Calculated properties

r2SCAN predicts that H on N's site in β-Si3N4 in P63/m (2c (on the threefold axis) N site, neutral, H relaxed off the site) (remark: rough, as an atom is too loosely held to be harmonic) has a stretching force constant between H and Si (the nearest Si among the neighbors of H and of its starting site) of 19.6 eV/Å², a stretching force constant between H and Si (the 2nd nearest Si among the neighbors of H and of its starting site) of -0.1 eV/Å², a stretching force constant between H and Si (the 3rd nearest Si among the neighbors of H and of its starting site) of 0.6 eV/Å², a stretching force constant between H and N (the nearest N among the neighbors of H and of its starting site) of 2.2 eV/Å² and a stretching force constant between H and N (the 2nd to 3rd nearest N among the neighbors of H and of its starting site) of 1.9 eV/Å².
PBEsol gives H on C's site in 4H-SiC in P63mc (4H polytype, quasi-cubic (k) C site, charge +1, H relaxed off the site) (remark: from a small supercell, whose images affect the defect strongly; rough, as an atom is too loosely held to be harmonic) a stretching force constant between H and Si (the nearest Si among the neighbors of H and of its starting site) of 5.1 eV/Å², a stretching force constant between H and Si (the 2nd nearest Si among the neighbors of H and of its starting site) of 0.5 eV/Å², a stretching force constant between H and C (the 2 nearest C among the neighbors of H and of its starting site) of 2.3 eV/Å² and a stretching force constant between H and Si (the 3rd to 4th nearest Si among the neighbors of H and of its starting site) of 0.7 eV/Å².